DFT results

r²SCAN gives V_O+NH near the interface of amorphous ZrO<sub>2</sub> on amorphous Al<sub>2</sub>O<sub>3</sub> (at a depth of 0.1 Å in amorphous Al<sub>2</sub>O<sub>3</sub> from interface 1) (remark: one site in one model; shallow levels aren't counted) a stable charge with the Fermi level at the VBM of amorphous ZrO2 of 2 e and a stable charge with the Fermi level at the CBM of amorphous ZrO2 of 0.00 e.